Calculated properties

Task: estimate the PET-OMat-S (machine-learned potential) result for As1 In2 P1 (P-4m2, No. 115) (ε_biax = +2.25% in the (001) plane) (remark: without LO-TO splitting).
Answer: highest zone-center phonon 271 cm-1

Q: What does LDA give for As1 Mn1 Ru1 (P-62m, No. 189) (at a pressure of 4.5 GPa)?
A: The density of states within about 0.2 eV of the Fermi level is 0.738 states/eV per atom, the spin polarisation near the Fermi level is -11.68 % and the largest spin moment on one atom is 3.223 μB.

Experiment gives BaTiO3 (P4mm) a formation enthalpy of -1659.8 kJ/mol, or -3.4405 eV/atom (298 K).
Q: What does WC give for cubic perovskite BaTiO3?
A: The formation energy is -3.39 eV/atom.

Q: What does PBEsol give for a sheet of VSSe (on the lattice of TiSSe)?
A: The largest spin moment on one atom is 1.036 μB.